{"compound": "FeVO2(OH)2", "space_group": "Fdd2, #43", "method": "r²SCAN+U", "magnetization M [Bohr magnetons per atom]": 0.00}
{"compound": "Gd4Pd9Sn3", "space_group": "Pm-3m, #221", "method": "r2SCAN", "remark": "the magnetic order is undecided", "magnetization M [Bohr magnetons per atom]": 0.91}
{"compound": "corundum-type V2O3", "method": "r2SCAN", "magnetization M [Bohr magnetons per atom]": 0.00}
{"compound": "HoBi2O4Cl", "space_group": "P4/mmm, #123", "method": "r²SCAN+rVV10", "remark": "4f moments left out", "magnetization M [Bohr magnetons per atom]": 0.00}
{"compound": "MoBrF2", "space_group": "Immm, #71", "method": "r²SCAN+rVV10", "magnetization M [Bohr magnetons per atom]": 0.75}
{"compound": "AgCoF5", "space_group": "P-1", "method": "r²SCAN+U", "magnetization M [Bohr magnetons per atom]": 0.00}
{"compound": "SrBi2O4", "space_group": "R-3m, #166", "method": "r2SCAN", "magnetization M [Bohr magnetons per atom]": 0.00}
{"compound": "Zn2GaB3S8", "space_group": "P-4, #81", "method": "r2SCAN", "magnetization M [Bohr magnetons per atom]": 0.00}
{"compound": "U3BN3", "space_group": "P2/m", "method": "r2SCAN", "magnetization M [Bohr magnetons per atom]": 0.00}
{"compound": "Ta9B4C7", "space_group": "R-3m", "method": "r2SCAN", "magnetization M [Bohr magnetons per atom]": 0.00}
{"compound": "TcNiSi", "space_group": "Pnma", "method": "r2SCAN", "magnetization M [Bohr magnetons per atom]": 0.00}
{"compound": "Sr2FeVO6", "space_group": "Fm-3m", "method": "r2SCAN", "magnetization M [Bohr magnetons per atom]": 0.00}
{"compound": "Mg2SbSeI5", "space_group": "Cm, #8", "method": "rev-vdW-DF2", "magnetization M [Bohr magnetons per atom]": 0.00}
{"compound": "NaYF4", "space_group": "P3, #143", "method": "r2SCAN", "magnetization M [Bohr magnetons per atom]": 0.00}
{"compound": "NaAlSn2S6", "space_group": "I-42d", "method": "r2SCAN", "magnetization M [Bohr magnetons per atom]": 0.00}
{"compound": "ZnFe2F8", "space_group": "C2/m, #12", "method": "r²SCAN+U", "magnetization M [Bohr magnetons per atom]": 0.00}
{"compound": "Na2PuF6", "space_group": "P-3, #147", "method": "HSE06", "magnetization M [Bohr magnetons per atom]": 0.44}
{"compound": "KNaCu2O4", "space_group": "Cmcm", "method": "r²SCAN+rVV10", "magnetization M [Bohr magnetons per atom]": 0.00}
{"compound": "Ra2ZrTiO6", "space_group": "Amm2", "method": "r²SCANh", "magnetization M [Bohr magnetons per atom]": 0.00}
{"compound": "Cr2S2Cl", "space_group": "Pnma, #62", "method": "r2SCAN", "magnetization M [Bohr magnetons per atom]": 1.40}
{"compound": "Li2ZnO2", "space_group": "P-3m1, #164", "method": "r2SCAN", "magnetization M [Bohr magnetons per atom]": 0.00}
{"compound": "NbS", "space_group": "P-6m2, #187", "method": "r2SCAN", "magnetization M [Bohr magnetons per atom]": 0.00}
{"compound": "h-ZrRuP", "space_group": "P-62m, #189", "method": "r2SCAN", "magnetization M [Bohr magnetons per atom]": 0.00}
{"compound": "Ti7O9", "space_group": "C2/m", "method": "r2SCAN", "magnetization M [Bohr magnetons per atom]": 0.00}
{"compound": "Sr4SiI3Br", "space_group": "C2/m, #12", "method": "r²SCAN+rVV10", "magnetization M [Bohr magnetons per atom]": 0.00}
{"compound": "LuAu3", "space_group": "Pmmn, #59", "method": "r2SCAN", "magnetization M [Bohr magnetons per atom]": 0.00}
{"compound": "LiMnOCl", "space_group": "C2/m, #12", "method": "r2SCAN", "magnetization M [Bohr magnetons per atom]": 0.00}
{"compound": "LaNiPt4", "space_group": "P6/mmm", "method": "r2SCAN", "remark": "the magnetic order is undecided", "magnetization M [Bohr magnetons per atom]": 0.08}
{"compound": "Sr2UF8", "space_group": "I4/mmm, #139", "method": "r²SCAN+rVV10", "magnetization M [Bohr magnetons per atom]": 0.18}
{"compound": "ClO2F", "space_group": "P212121", "method": "r²SCAN+D4", "magnetization M [Bohr magnetons per atom]": 0.00}
{"compound": "Lu3GaO6", "space_group": "R-3, #148", "method": "HSE06", "magnetization M [Bohr magnetons per atom]": 0.00}
{"compound": "SrPbLuSbO6", "space_group": "R3, #146", "method": "r2SCAN", "magnetization M [Bohr magnetons per atom]": 0.00}